First-principles data

When MnP-type nickel germanide (-0.75% biaxial strain in the (001) plane) is calculated with PET-OMAD-S (machine-learned potential), the energy relative to the unstrained cell is 0.903 meV/atom and the mean in-plane stress, positive in tension is -1.467 GPa.

We ran SevenNet-l3i5 (machine-learned potential) on a 2D sheet of VSn2S6 (-1% biaxial strain in its plane) and found that its energy relative to the unstrained cell is 1.898 meV/atom and its mean in-plane stress, positive in tension is -0.824 N/m.

When NaBeSb in P63/mmc (-2.4% biaxial strain in the (0001) plane) is calculated with DFT (PBEsol), the energy relative to the unstrained cell is 14.22 meV/atom and the mean in-plane stress, positive in tension is -4.181 GPa.

When PbF2 in Fm-3m (+1.2% biaxial strain in the (001) plane) is calculated with PET-OMAD-S (machine-learned potential), the energy relative to the unstrained cell is 1.399 meV/atom and the mean in-plane stress, positive in tension is 1.081 GPa.

When Ti2Sn in P63/mmc (-0.5% biaxial strain in the (0001) plane) is calculated with PET-OMat-S (machine-learned potential), the energy relative to the unstrained cell is 0.865 meV/atom and the mean in-plane stress, positive in tension is -1.524 GPa.

When ordered Hg0.2Zn0.8Se0.8Te0.2 in Imm2 (+2.4% biaxial strain in the (001) plane) is calculated with PET-OMAD-S (machine-learned potential), the energy relative to the unstrained cell is 5.379 meV/atom and the mean in-plane stress, positive in tension is 1.432 GPa.

When NiO in R-3m (-2.4% uniaxial strain along [0001]) is calculated with MACE-MPA-0 (machine-learned potential), the energy relative to the unstrained cell is 4.793 meV/atom and the uniaxial stress, positive in tension is -6.394 GPa.

We ran PET-OMat-S (machine-learned potential) on AlBN2 in Cm (-0.5% biaxial strain in the (001) plane) and found that its energy relative to the unstrained cell is 0.763 meV/atom and its mean in-plane stress, positive in tension is -2.714 GPa.

We ran PET-OMAD-S (machine-learned potential) on Zn3InAlO6 in R3m (-1% biaxial strain in the (0001) plane) and found that its energy relative to the unstrained cell is 1.927 meV/atom and its mean in-plane stress, positive in tension is -2.730 GPa.

We ran PBE+D4 on ordered Ga0.8Al0.2As0.8Sb0.2 in Imm2 (-1.2% uniaxial strain along [001]) and found that its energy relative to the unstrained cell is 0.727 meV/atom and its uniaxial stress, positive in tension is -0.802 GPa.

When In5P2As2Sb in Imm2 (-1.5% biaxial strain in the (001) plane) is calculated with GFN1-xTB (tight binding), the energy relative to the unstrained cell is 2.137 meV/atom and the mean in-plane stress, positive in tension is -0.806 GPa.

We ran DFT (r2SCAN) on ordered In0.5Ga0.5N in P3m1 (+0.75% biaxial strain in the (0001) plane) and found that its energy relative to the unstrained cell is 1.336 meV/atom and its mean in-plane stress, positive in tension is 2.274 GPa.

When a 2D sheet of WSSe (+0.8% biaxial strain in its plane) is calculated with DFT (r2SCAN), the energy relative to the unstrained cell is 1.932 meV/atom and the mean in-plane stress, positive in tension is 1.342 N/m.

We ran DFT (PBE) on B-α cesium tin triiodide (+0.8% uniaxial strain along [001]) and found that its energy relative to the unstrained cell is 0.333 meV/atom and its uniaxial stress, positive in tension is 0.262 GPa.

We ran DFT (PBE) on GaAlAsSb in R3m (+1% biaxial strain in the (10-10) plane) and found that its energy relative to the unstrained cell is 1.882 meV/atom and its mean in-plane stress, positive in tension is 1.117 GPa.

We ran MACE-MPA-0 (machine-learned potential) on MgCd2Te3 in P3m1 (-2.4% uniaxial strain along [11-20]) and found that its energy relative to the unstrained cell is 2.288 meV/atom and its uniaxial stress, positive in tension is -0.863 GPa.